With r2SCAN, we obtain for FrLaO2 [P6_3/mmc, #194] a V/N of 21.9 Å³/atom.
Calculations on CuTiSe2 [P3m1, #156] with r2SCAN yield a V/N of 19.6 Å³/atom.
With r2SCAN, we obtain for Lu2NiIr [Fm-3m, #225] a ρ of 13.75 g/cm^3, a ΔE vs. competing phases of 5 meV per atom, a cohesive energy (E_coh) of 5.87 eV/atom and an electronic DOS g(EF) of 0.48 per eV per atom.
Calculations on NaNbBr3Cl5 [P1, #1] with r2SCAN yield an optical permittivity ε_opt of 4.04.
Calculations on TlCu4Se3 [P4/mmm] with r2SCAN with the coupling to phonons yield a r2SCAN Sommerfeld coefficient of 8.77 mJ/(mol K²).
Calculations on UOF4 [I4/m] with r2SCAN+D4 yield a ρ of 6.07 g/cm^3.
Calculations on HgSiSe3 [C222_1, #20] with an optimally tuned hybrid (PBE-based) yield an optimally tuned short-range exact-exchange fraction of 34.0 % and a position variance ⟨r²⟩ − ⟨r⟩² of the tuning Wannier function of 2.21 Å².
With r2SCAN+rVV10, we obtain for ZnN2H4Te [P2_1, #4] a ρ of 3.66 g/cm^3, a ΔE vs. competing phases of 134 meV per atom and a cohesive energy (E_coh) of 3.14 eV/atom.
With r2SCAN, we obtain for CeIr2B2C [I4/mmm, #139] a magnetic moment of 0.00 μ_B/atom.
With r2SCAN, we obtain for Cu9Al16 [Fm-3m] an intermediate principal plasma energy normalized to the largest of 1.
With r2SCAN+rVV10, we obtain for Li2Si6O13 [Ccc2] a magnetic moment of 0.00 μ_B/atom.
With r2SCAN, we obtain for RbAuH2 [R-3m, #166] a magnetic moment of 0.00 μ_B/atom.
With r2SCAN, of the electrons alone, at long wavelengths, we obtain for AlSnF5 [Immm, #71] a refraction index of 1.580 and a double refraction of 0.085.
Calculations on ordered Cs0.2Rb0.6Na0.2H [R3m, #160] with HSE06 yield a calculated bandgap of 3.50 eV.
With PBEsol, we obtain for RhPdSi [F-43m, #216] (wavelength: 633, thickness: 10) a spectrally averaged (700–1350 nm) volume-normalised absorption of a small nanosphere in water of 6.3 μm² per μm³ and a mean imaginary relative permittivity ε″ due to interband transitions in the 800–2500 nm range of 16.4.
With r2SCAN+rVV10, we obtain for ordered GeTe0.5Se0.5 [P2_1/m, #11] an electron density-of-states effective mass of 0.79 m_e, a m*e along the lightest axis of 0.09 m_e, an electron effective mass in the heaviest direction of 2.09 m_e, a CB to CB+1 separation ΔE at the CBM k-point of 1.33 eV, a hole DOS mass of 0.96 m_e and a hole effective mass in the lightest direction of 0.42 m_e.